transition-state theory on r²SCAN+rVV10 run on amorphous SiO₂ with 4.1 OH/nm², reaction O-H* + AlMe2(OiPr) → O-AlMe2* + iPrOH (AlMe2(OiPr) = isopropoxodimethylaluminium) at a full inhibitor layer of (dimethylamino)trimethylsilane (bound by SiMe3(NMe2) + H* → SiC3H9* + C2H7N; 2.8 per nm²), less one molecule per cell,, cell footprint 1.45 nm², gas pressure set to 10 Pa (remark: not checked against measurements; from a constrained structure, not a true saddle; one patch of a glass that a learned potential made; the slab has a lower form; the true top may be higher; with estimated vibrations) finished: Arrhenius activation energy of the reaction from the adsorbed state at 250 °C = 0.37 eV, log10 of the prefactor of the reaction from the adsorbed state in s⁻¹ at 250 °C = 13.1, log10 of the rate constant from the adsorbed state in s⁻¹ at 250 °C = 9.5, log10 of the reverse rate constant in s⁻¹ at 250 °C = 5.8, log10 of the reaction probability at 250 °C = -0.3
transition-state theory on HSE06-D3(BJ)//r²SCAN+rVV10 run on β-Si₃N₄(0001) surface with OH and NH densities of 6.0 and 6.0 nm⁻², respectively, reaction O-H* + Mo(C6H6)2 → O-Mo(C6H6)(C6H6·H)*, cell footprint 1.50 nm², gas pressure set to 10 Pa (remark: r2SCAN+rVV10 missed its lab check on sticking probabilities; a lower path may exist; the slab has a lower form) finished: Arrhenius activation energy of the reaction from the adsorbed state at 250 °C = 1.64 eV, log10 of the rate constant from the adsorbed state in s⁻¹ at 250 °C = -3.2, log10 of the reverse rate constant in s⁻¹ at 250 °C = 3.8